DFT results

We ran r²SCAN+rVV10 on K3AuCl2 (space group I4/mmm, No. 139) and found that its density is 3.33 g/cm^3, its energy relative to competing phases is 56 meV per atom and its atomization energy per atom is 3.09 eV per atom.
When WNiSi (space group Imma, No. 74) is calculated with r2SCAN meta-GGA, the density is 12.35 g/cm^3, the energy relative to competing phases is 27 meV per atom, the atomization energy per atom is 6.16 eV per atom and the DOS at the Fermi level is 0.51 per eV per atom.
We ran r2SCAN meta-GGA on CaSn2 (space group P-3m1, No. 164) and found that its density is 5.05 g/cm^3, its atomization energy per atom is 3.36 eV per atom and its DOS at the Fermi level is 0.11 per eV per atom.
We ran r2SCAN meta-GGA on Mn3Rh4Sn (space group I4/mmm, No. 139) and found that its density is 9.85 g/cm^3, its atomization energy per atom is 4.87 eV per atom and its DOS at the Fermi level is 0.473 per eV per atom.
When Cs2Na(BF4)F2 (space group Pc) is calculated with r2SCAN meta-GGA, the density is 3.96 g/cm^3 and the atomization energy per atom is 4.49 eV per atom.
When La2Mn2O5 (space group Ima2, No. 46) is calculated with r²SCAN+U, the density is 5.94 g/cm^3 and the energy relative to competing phases is 65 meV per atom.
When K2CaSnO4 (space group I-4, No. 82) is calculated with r2SCAN meta-GGA, the density is 3.29 g/cm^3 and the energy relative to competing phases is 81 meV per atom.
When Cs2(AsF6)F (space group R-3, No. 148) is calculated with r2SCAN meta-GGA, the density is 3.94 g/cm^3, the energy relative to competing phases is 77 meV per atom and the atomization energy per atom is 3.67 eV per atom.
We ran DFT (PBE) on UZr2B6 (space group P6/mmm, No. 191) and found that its density is 8.46 g/cm^3, its atomization energy per atom is 7.11 eV per atom and its DOS at the Fermi level is 0.40 per eV per atom.
We ran r2SCAN meta-GGA on HoAuIn (space group P-62m) and found that its density is 11.80 g/cm^3, its energy relative to competing phases is -64 meV per atom and its DOS at the Fermi level is 0.32 per eV per atom.
We ran r2SCAN meta-GGA on TaNiB (space group Pnma, No. 62) and found that its density is 12.79 g/cm^3, its energy relative to competing phases is -29 meV per atom, its atomization energy per atom is 6.94 eV per atom and its DOS at the Fermi level is 0.08 per eV per atom.
When VMoF6 (space group P312) is calculated with r²SCAN+U, the density is 4.34 g/cm^3.
We ran r²SCAN+rVV10 on PdTe2 (space group P-3m1) and found that its density is 8.18 g/cm^3, its energy relative to competing phases is -52 meV per atom, its atomization energy per atom is 3.50 eV per atom and its DOS at the Fermi level is 0.47 per eV per atom. Measurements on it find a density of 8.29 g/cm³ (CdI2 type, polycrystal).
We ran r2SCAN meta-GGA on Ni3CoO4 (space group Pm-3m, No. 221) and found that its density is 6.79 g/cm^3, its energy relative to competing phases is 42 meV per atom and its atomization energy per atom is 4.89 eV per atom.
We ran r²SCAN+D4 on Zn2Mo3O8 (space group R3m, No. 160) and found that its density is 6.09 g/cm^3 and its energy relative to competing phases is 50 meV per atom.
We ran DFT (PBE) on MoO2Cl2 (space group Fmm2) and found that its density is 2.71 g/cm^3 and its atomization energy per atom is 4.59 eV per atom. Experimentally, MoO2Cl2 (phase not stated) has a density of 3.31 g/cm³ (290 K).
When Sr2La2O5 (space group Cmcm, No. 63) is calculated with r2SCAN meta-GGA, the density is 5.70 g/cm^3, the energy relative to competing phases is 51 meV per atom and the atomization energy per atom is 6.17 eV per atom.
When Ni8Rh3Pd2H5 (space group C2/m, No. 12) is calculated with r2SCAN meta-GGA, the density is 9.70 g/cm^3, the energy relative to competing phases is 100 meV per atom, the atomization energy per atom is 4.01 eV per atom and the DOS at the Fermi level is 0.83 per eV per atom.
When CrTiO2(OH)3 (space group Cm, No. 8) is calculated with r²SCAN+rVV10, the density is 3.38 g/cm^3, the energy relative to competing phases is 80 meV per atom and the atomization energy per atom is 5.04 eV per atom.
When WBeB (space group P63/mmc, No. 194) is calculated with DFT (PBE), the density is 12.06 g/cm^3, the energy relative to competing phases is 34 meV per atom, the atomization energy per atom is 6.41 eV per atom and the DOS at the Fermi level is 0.27 per eV per atom.
When Tl3OI (space group P63/mmc, No. 194) is calculated with r²SCAN+rVV10, the density is 8.80 g/cm^3, the energy relative to competing phases is -8 meV per atom and the atomization energy per atom is 2.98 eV per atom.
We ran DFT (PBE) on ScVSi (space group Pnma, No. 62) and found that its density is 4.15 g/cm^3, its energy relative to competing phases is 65 meV per atom, its atomization energy per atom is 5.27 eV per atom and its DOS at the Fermi level is 1.09 per eV per atom.
We ran DFT (PBE) on zavaritskite (BiOF) (space group P4/nmm) and found that its density is 8.99 g/cm^3, its energy relative to competing phases is 11 meV per atom and its atomization energy per atom is 4.06 eV per atom. Measurements on BiOF (P4/nmm) find a density of 9.1 g/cm³ (E0_1 type).
We ran r2SCAN meta-GGA on URhSi (space group Pnma) and found that its density is 11.31 g/cm^3, its energy relative to competing phases is 14 meV per atom, its atomization energy per atom is 5.99 eV per atom and its DOS at the Fermi level is 0.72 per eV per atom.